[WC] ScLaSi (I4/mmm), (100) facet, 4.3 Å film: density of electronic states g(E) within roughly 0.2 eV on either side of the Fermi level = 1.219 states/eV per atom
[RPBE] W₂VSi₆ (Fmmm), (001) facet, 6.8 Å film: density of electronic states g(E) within roughly 0.2 eV on either side of the Fermi level = 0.741 states/eV per atom
[GGA-PBEsol] PbSrF₄ (R-3m), (11-20) facet, 8.3 Å film: γ_surf = 0.40 J m⁻²
[PET-MAD-S 1.6 (machine-learned potential)] WNbO₄ (Cmmm): Hill shear modulus = 107.0 GPa, isotropic Young's modulus in the Voigt–Reuss–Hill (VRH) scheme = 281.4 GPa
[DFT-LDA] InGaS2 (R3m), sheet, 3 layers: calculated band gap = 0.97 eV
[GGA-PBEsol] HfS3 (P21/m), sheet, 2 layers: VBM depth below vacuum = 5.86 eV
[r²SCAN] alpha-CsCl, (110) facet, 5.6 Å film: VBM depth below vacuum = 5.71 eV; vs experiment: CsCl (Pm-3m): ionisation energy 7.71 eV (photoelectric threshold)
[HSE06@PBE] BiSbTe₃ (C2/m): calculated minimum direct energy gap = 0.545 eV
[GGA-PBE] Ti₂CN (R-3m), (10-10) facet, 5.2 Å film: density of electronic states g(E) within roughly 0.2 eV on either side of the Fermi level = 0.665 states/eV per atom
[HSE] In₂PAs (R3m), (11-20) facet, 4.3 Å film: VBM depth below vacuum = 5.67 eV
[PET-OMat-S+D3(BJ) (machine-learned potential)] ScBi₂SbS₃Te₃ (Cm): Hill shear modulus = 18.31 GPa, isotropic Young's modulus in the Voigt–Reuss–Hill (VRH) scheme = 45.21 GPa, maximum zone-centre phonon frequency ω_max of the modelled cell = 257.0 cm^-1, ΔE_mix vs. Cm Bi₂Sb₂S₃Te₃ and Cm Bi₂Sc₂S₃Te₃ = -18.38 meV atom⁻¹
[GGA-PBE] HfO₂ (P4₂/nmc), (100) facet, 9.0 Å film: electron affinity = 1.95 eV; vs experiment: HfO2 (phase not stated): electron affinity 2.7 eV
[GGA-PBEsol] GeSiN2O (Cc): cell volume per atom = 12.9 Å³ per atom
[GGA-PBE] Mg₂Sb₂Se₃S₃, two-dimensional structure: calculated band gap = 1.08 eV
[PET-OMat-S (machine-learned potential)] HfTiN (Cmmm): B0 = 194 GPa
[rev-vdW-DF2] Pt₅S₃Se₇ (P3m1): formation energy from the elements = -0.39 eV atom⁻¹
[GGA-PBEsol] Pt₂Si (I4/mmm), neutral Pt monovacancy (VPt), 24-atom cell: mean outward NN displacement Δr around the defect = -0.043 Å, maximum atomic displacement in the host lattice = 0.079 Å
[r²SCAN] orthorhombic tridymite (SiO₂) (C222₁), (110) facet, 4.4 Å film (remark: doubtful: it includes the strain energy of another functional's geometry): γ_surf = 0.66 J m⁻²; vs experiment: SiO2 (amorphous): mean surface energy 0.259 J/m² (296 K, surface enthalpy, dried precipitated silica gel, heat of solution calorimetry)
[DFT-LDA] TiSiGe (C2/m), (100) facet, 6.9 Å film: density of electronic states g(E) within roughly 0.2 eV on either side of the Fermi level = 0.494 states/eV per atom
[PET-OMAD-S (machine-learned potential)] MgTe (Fm-3m), (110) facet, 16.7 Å film: γ_surf = 0.55 J m⁻²
[GGA-PBEsol] ZrHf₃CN (Amm2), (010) facet, 7.5 Å film: vacuum work function = 3.48 eV
[MACE-MPA-0 (machine-learned potential)] GaAl₃In₄O₁₂ (R3): Debye temperature ΘD from the average sound velocity = 561.1 K
[GGA-PBE] Ti₂TaHfO₈ (Cmm2): total magnetic moment per atom = 0.08 Bohr magnetons per atom
[PBE+D3] α-Li₂O, (111) facet, 21.4 Å film: VBM depth below vacuum = 4.13 eV